At the r²SCAN level, Cd on Te's site in zinc-blende CdTe (space group F-43m) (charge +2, atom: Cd with 4 Cd at 3.32 to 3.44 Å, part of the defect) shows a net Bader charge on Cd in the ground state of 0.11 e and a Bader charge difference Δq of Cd (defective minus pristine crystal) of -0.49 e.

According to DD-PBE0 on HSE06 geometries, Pt on C's site in C (space group Fd-3m) (charge -1, spin 3/2, about Td symmetry) has an integrated spin density summed over all C sites of 2.11 electrons and an integrated spin density summed over all Pt sites of 0.89 electrons.

According to binary-encounter-Bethe (BEB) theory on G0W0 levels//ωB97X-D3(BJ), gaseous PS2 (name: phosphorus disulfide) (remark: not checked against measurements) has a total ionization cross section at an incident electron energy of 10 eV of 0.0674 Å², a total ionization cross section at an incident electron energy of 12 eV of 0.850 Å², a total ionization cross section at an incident electron energy of 15 eV of 2.68 Å², a total ionization cross section at an incident electron energy of 20 eV of 5.51 Å², a total ionization cross section at an incident electron energy of 30 eV of 8.94 Å² and a total ionization cross section at an incident electron energy of 50 eV of 11.1 Å².

At the HSE06//r²SCAN+rVV10 level, the reaction OH(surface) + HCl(g) → Cl(surface) + H2O(g) on Ge(100)-(2×1), with one OH and one H on each dimer, and every OH on the same side of the row, after replacing 2.3 OH per nm² by Cl (1.28 nm² cell) (remark: r2SCAN+rVV10 missed its lab check on metals) shows an average reaction energy from zero to this coverage of -0.61 eV and a coverage-averaged reaction energy, 1.6 nm⁻² → this coverage of -0.59 eV.